Simulation summary

crystal; symmetry; method; result
Mo6Ni7; R-3m; v2-sregTM; mean density of states in a window of roughly ±0.4 eV centred on EF 1.186 states/eV per atom
LaY2Fe9; R-3m; PBEsol; "mean density of states in a window of roughly ±0.4 eV centred on EF 1.089 states/eV per atom; spin polarization near the Fermi level -21.12 %; largest single-site spin moment (m_max) 2.194 μB"